First-principles data

Ag2AlF5 (Cmcm) by r²SCAN → energy offset between the first and second valence bands 0.00 eV
barium strontium tungsten nitride BaSr₂WN₄ (Pmn2₁, orthorhombic) by r²SCAN → energy offset between the first and second valence bands 0.01 eV
barium titanium sulfide Ba₂TiS₄ (Pnma, orthorhombic) by r²SCAN+rVV10 → energy offset between the first and second valence bands 0.00 eV
Ge₂Ta₂O₇ (Cmc2₁, orthorhombic) by r²SCAN → energy offset between the first and second valence bands 0.12 eV
CsCaYCl6 (P312) by r²SCAN+rVV10 → energy offset between the first and second valence bands 0.00 eV
potassium calcium bromide (Pnma, orthorhombic) by r²SCAN+rVV10 → energy offset between the first and second valence bands 0.00 eV
TlSbSeS (P-1) by r²SCAN+rVV10 → energy offset between the first and second valence bands 0.31 eV
Na7O2At3 (I4/mmm) by r²SCAN → energy offset between the first and second valence bands 0.00 eV
cesium potassium tin fluoride Cs₂KSn₂F₇ (C2/m, monoclinic) by r²SCAN → energy offset between the first and second valence bands 0.26 eV
calcium magnesium silicide (P6̄2m, hexagonal) by r²SCAN → energy offset between the first and second valence bands 0.11 eV
C₇NClF₄ (Pca2₁, orthorhombic) by r²SCAN+rVV10 → energy offset between the first and second valence bands 0.00 eV
C₄H₄N₆S₄Zn (P2₁2₁2₁, orthorhombic) by r²SCAN+rVV10 → energy offset between the first and second valence bands 0.00 eV
Cs2Ag2PdBr6 (C2/m) by r²SCAN+rVV10 → energy offset between the first and second valence bands 0.17 eV
cesium potassium sodium arsenide CsKNaAs (P3̄m1, trigonal) by r²SCAN+rVV10 → energy offset between the first and second valence bands 0.00 eV
Fr2KI3 (P-3m1) by r²SCAN+rVV10 → energy offset between the first and second valence bands 0.00 eV
Cs2CaZnAs2 (Ibam) by r²SCAN+rVV10 → energy offset between the first and second valence bands 0.16 eV